Simulation summary

Within rigid-ion Morse (force field), ZrSiO4 (space group I41/amd, No. 141) (+2% biaxial strain in the (110) plane) is found to have an E_strain of 9.209 meV/atom and an average in-plane stress (tensile positive) of 6.587 GPa. Within r²SCAN, HgGaAlS3Se (space group P1, No. 1) (-2% biaxial strain in the (010) plane) is found to have an E_strain of 4.849 meV/atom and an average in-plane stress (tensile positive) of -1.662 GPa. Mg2Pb2SnS5 (space group R3m) (-2.4% uniaxial strain along [0001]) was studied in PBEsol, where its E_strain equals 2.862 meV/atom and its uniaxial normal stress (compression negative) equals -1.689 GPa. Within r²SCAN, wurtzite ZnSe (+1% uniaxial strain along [11-20]) is found to have an E_strain of 0.561 meV/atom and a uniaxial normal stress (compression negative) of 0.786 GPa. Within rVV10, beta-SeO2 (space group Pmc21, No. 26) (+0.8% biaxial strain in the (001) plane) is found to have an E_strain of 0.400 meV/atom and an average in-plane stress (tensile positive) of 0.555 GPa. Within BLYP, InAl2NAs2 (space group Imm2, No. 44) (-1.5% biaxial strain in the (100) plane) is found to have an E_strain of 4.764 meV/atom and an average in-plane stress (tensile positive) of -2.460 GPa. In5GaP5As (space group P3m1) (+1% biaxial strain in the (11-20) plane) was studied in r²SCAN+SOC, where its E_strain equals 2.136 meV/atom and its average in-plane stress (tensile positive) equals 1.350 GPa. Nb3B4 (space group Immm, No. 71) (-2.4% biaxial strain in the (100) plane) was studied in MACE-MPA-0 (machine-learned potential), where its E_strain equals 24.91 meV/atom and its average in-plane stress (tensile positive) equals -16.42 GPa. Within optB88-vdW, LaAuSe2 (space group Pnnm, No. 58) (-3% biaxial strain in the (010) plane) is found to have an E_strain of 5.292 meV/atom and an average in-plane stress (tensile positive) of -0.990 GPa. Al4NSb3 (space group I-42m, No. 121) (+4.5% uniaxial strain along [110]) was studied in r²SCAN, where its E_strain equals 14.20 meV/atom and its uniaxial normal stress (compression negative) equals 4.255 GPa. Sb2Se2Te (space group R-3m, No. 166) (-3% uniaxial strain along [11-20], other dimensions held) was studied in LDA, where its E_strain equals 7.812 meV/atom and its uniaxial normal stress (compression negative) equals -3.155 GPa. Nb9Fe2Ru (space group C2/m) (-1% biaxial strain in the (001) plane) was studied in SevenNet-0 (machine-learned potential), where its E_strain equals 1.014 meV/atom and its average in-plane stress (tensile positive) equals -0.985 GPa. Within EAM (force field), 4H hexagonal Ag (+2.4% uniaxial strain along [11-20]) is found to have an E_strain of 2.664 meV/atom and a uniaxial normal stress (compression negative) of 1.943 GPa. Within PET-OMat-S (machine-learned potential), SiO2 (space group P6322, No. 182) (+1.12% shear strain between [11-20] and [1-100]) is found to have an E_strain of 0.043 meV/atom and a σ_shear of 0.312 GPa. AgCd2InS4 (space group I-42m) (-4.5% biaxial strain in the (001) plane, other dimensions held) was studied in r²SCAN, where its E_strain equals 44.54 meV/atom and its average in-plane stress (tensile positive) equals -7.006 GPa. zincblende Si0.5Ge0.5 (+2.4% shear strain between [001] and [110]) was studied in PBEsol, where its E_strain equals 2.671 meV/atom and its σ_shear equals 1.679 GPa. Within PBEsol, SnGe2Si5 (space group P-42m) (+2% uniaxial strain along [001]) is found to have an E_strain of 2.749 meV/atom and a uniaxial normal stress (compression negative) of 2.049 GPa. Within PBEsol, WZ AlAs (+2.4% uniaxial strain along [0001]) is found to have an E_strain of 5.306 meV/atom and a uniaxial normal stress (compression negative) of 3.100 GPa. ordered In0.75Al0.25P0.75As0.25 (space group Amm2, No. 38) (+2.4% biaxial strain in the (010) plane, other dimensions held) was studied in CHGNet 0.3.0 (machine-learned potential), where its E_strain equals 8.090 meV/atom and its average in-plane stress (tensile positive) equals 2.055 GPa. B5Bi2As2Sb (space group R3m, No. 160) (+2% biaxial strain in the (0001) plane) was studied in PBEsol, where its E_strain equals 10.48 meV/atom and its average in-plane stress (tensile positive) equals 4.736 GPa. Within LDA, ZrSn2S2Se4 (space group P3m1, No. 156) (+1.2% uniaxial strain along [0001]) is found to have an E_strain of 0.173 meV/atom and a uniaxial normal stress (compression negative) of 0.377 GPa. Within PBEsol, zinc-blende BP (space group F-43m) (-2% uniaxial strain along [110]) is found to have an E_strain of 5.820 meV/atom and a uniaxial normal stress (compression negative) of -8.082 GPa. AlGaSnI6 (space group R3, No. 146) (+0.5% uniaxial strain along [1-100]) was studied in rVV10, where its E_strain equals 0.059 meV/atom and its uniaxial normal stress (compression negative) equals 0.092 GPa. Within r²SCAN+rVV10, MoSTe (space group R3m, No. 160) (+2% biaxial strain in the (0001) plane) is found to have an E_strain of 10.54 meV/atom and an average in-plane stress (tensile positive) of 3.905 GPa. Ag2HgSnS2Se2 (space group Fmm2, No. 42) (+1.2% biaxial strain in the (001) plane) was studied in PET-OMAD-S (machine-learned potential), where its E_strain equals 0.925 meV/atom and its average in-plane stress (tensile positive) equals 0.454 GPa. Within PET-OMat-S (machine-learned potential), MgPb5SSe5 (space group P2/m, No. 10) (+4.5% biaxial strain in the (001) plane, other dimensions held) is found to have an E_strain of 31.99 meV/atom and an average in-plane stress (tensile positive) of 3.476 GPa. Within PET-MAD-S 1.6 (machine-learned potential), Hf5Pt3 (space group P-4m2, No. 115) (+3% uniaxial strain along [001]) is found to have an E_strain of 10.85 meV/atom and a uniaxial normal stress (compression negative) of 6.281 GPa. ε-Ag3Sn (space group Pmmn) (+2% biaxial strain in the (001) plane) was studied in HSE06 (remark: doubtful), where its E_strain equals 5.211 meV/atom. NiSi2 (space group Fm-3m, No. 225) (+2% biaxial strain in the (001) plane, other dimensions held) was studied in MACE-MPA-0 (machine-learned potential), where its E_strain equals 10.76 meV/atom and its average in-plane stress (tensile positive) equals 6.025 GPa. Mg4GeSe5 (space group I4/m, No. 87) (+0.5% biaxial strain in the (001) plane) was studied in PBEsol, where its E_strain equals 0.479 meV/atom and its average in-plane stress (tensile positive) equals 0.736 GPa. Within vdW-DF3-opt1, zincblende InN (-3% biaxial strain in the (110) plane) is found to have an E_strain of 21.23 meV/atom and an average in-plane stress (tensile positive) of -7.047 GPa. Within LDA, HfSnS2Se2 (space group P-3m1, No. 164) (-1.5% biaxial strain in the (0001) plane, other dimensions held) is found to have an E_strain of 5.331 meV/atom and an average in-plane stress (tensile positive) of -2.580 GPa.